Computed values

formula	symmetry	system	method	remark	electron affinity from one-shot GW [eV]	ionisation energy of the most stable surface (G₀W₀) [eV]
tetragonal Pr2O2Te (praseodymium oxytelluride)	I4/mmm	(001) surface plane	G0W0 from r2SCAN, with the vacuum from r2SCAN	about 1.8 eV less on a face of like energy; 4f levels left out	3.96	7.04
Pb2TeO5	C2/c	(100) surface	G0W0 from r2SCAN, with the vacuum from r2SCAN	-	2.88	6.68
β-lithium beryllium silicate(010) slab	-	-	G0W0 from r2SCAN, with the vacuum from r2SCAN	-	-0.61	9.18
triclinic Na2Te4O9 (sodium tetratellurite)	P-1	(010) surface plane	G0W0 from r2SCAN, with the vacuum from r2SCAN	-	2.46	7.45
rhombohedral Mg3TeO6 (magnesium orthotellurate)	R-3	(11-20) surface plane	G0W0 from r2SCAN, with the vacuum from r2SCAN	about 0.6 eV more on a face of like energy	1.52	7.87